Computed values

3C-SiC (space group F-43m), Er on Si's site, charge -1 by GGA-PBEsol (remark: from a small supercell, whose images affect the defect strongly) => diagonal element of the isotropic on-site force-constant matrix of Er 22.8 eV/Å²
zinc-blende InP (space group F-43m), Er on In's site, neutral by r2SCAN meta-GGA => diagonal element of the isotropic on-site force-constant matrix of Er 10.3 eV/Å²
wurtzite GaN (space group P63mc), Er on Ga's site, neutral by r2SCAN meta-GGA => Er self-force constant along the softest principal axis 19.6 eV/Å², middle eigenvalue of the on-site force-constant matrix of Er 23.1 eV/Å², on-site spring constant k_max of erbium in the direction of greatest stiffness 23.1 eV/Å²
monoclinic Ga2O3, Er atom occupying a Ga lattice site, octahedral Ga site, neutral charge state by r2SCAN meta-GGA => Er self-force constant along the softest principal axis 14.6 eV/Å², middle eigenvalue of the on-site force-constant matrix of Er 20.4 eV/Å², on-site spring constant k_max of erbium in the direction of greatest stiffness 23.6 eV/Å²